Computed values

Q: What does r2SCAN meta-GGA give for the silicon–oxygen complex (Si_{Hf}–O_{i}) in polar orthorhombic hafnium(IV) oxide (Pca21, No. 29) (charge 0, C1 symmetry, local vibrational mode: the only one, mainly a stretch of O-O) (remark: its lab check passed, but had no case like this; the structure may be metastable in r2SCAN)?
A: The harmonic wavenumber is 1027 cm-1, the harmonic wavenumber (¹⁸O in place of ¹⁶O at the defect's O) is 997 cm-1 and the harmonic wavenumber (¹⁸O in place of ¹⁶O at an O 1.43 Å from the defect's O) is 1002 cm-1.